- PbBI5 in P4/n: r2SCAN+rVV10 electron band mass 0.31 m_e